Computed values

An O atom (bonded to 1 In and 2 Ga; 2.90 Å from the defect) at an O vacancy holding one H (charge -1; as H on metal; the missing O was bonded to 2 In and 1 Zn; nearest metals Zn at 1.7 Å, In at 1.7 Å, In at 2.3 Å, Zn at 3.2 Å and In at 3.3 Å) in a-InGaZnO4 at a low density of 5.53 g/cm³ was studied in r²SCAN (remark: not checked against measurements; a learned potential made the glass; metals trap two of the electrons, and in HSE06 such forms are almost never as stable as charge +1; without the cell's charged background, about 0.2 eV higher per unit of positive charge; with the core hole its sign may differ), where its initial-state oxygen 1s core-electron binding energy minus its mean value in the film without defects equals 0.45 eV and its initial-state O 1s core-level binding energy shift relative to the same atom in the defect-free structure equals -0.07 eV.